Compound	Space group	Case	Theory	Remark	Result	experiment
Mg6La4CuAg	Fmm2	-	SevenNet-l3i5 (machine-learned potential)	doubtful: it relaxed to a cell whose proportions differ from the given one's by over 8%; without LO-TO splitting	top optical phonon 220 cm⁻¹	-
Cu6Ga2N	Fm-3m	-	WC	doubtful	density of states within about 0.2 eV of the Fermi level 0.402 states/eV per atom	-
SiSSe	Ima2	at a pressure of 2 GPa	HSE06+D3	-	longest distance from S to its first shell of neighbours 2.125 Å; change in volume -14.21 %	-
AsSe5F	P1	-	rVV10	-	volume 25.9 Å³ per atom	-
Ti2Se3	R-3c	-	LAK	-	density of states within about 0.2 eV of the Fermi level 0.533 states/eV per atom	-
ScSb3Se6	R3m	-	HSE06+D3(BJ)	-	calculated band gap 0.73 eV	-
Li3NbO4	I4/mmm	-1.5% biaxial strain in the (110) plane	TM	-	energy relative to the unstrained cell 3.734 meV/atom; mean in-plane stress, positive in tension -4.001 GPa	-
As2Se3	P-3m1	+2.4% biaxial (0001) strain at constant perpendicular cell length	HSE06+D3	-	lowest optical phonon at the zone centre (negative if imaginary) -66.39 cm⁻¹	-
B1 PbSe	-	(110) in-plane biaxial strain of -1.2%	PBEsol	without LO-TO splitting	top optical phonon 68 cm⁻¹	unstrained PbSe (Fm-3m): zone-centre TO phonon 44 cm⁻¹ (300 K)
CdHg5Te6	P31m	-	HSE06	-	volume 35.3 Å³ per atom	-
RbAgC2	P4/mmm	-	HSE06+BSE	-	binding energy of the lowest direct exciton 1.162 eV; energy of the lowest bright exciton 3.060 eV; refractive index at 589 nm with excitons 2.133	-
Pt5Cd	P4/mmm	-	PBEsol	without LO-TO splitting	top optical phonon 188 cm⁻¹	-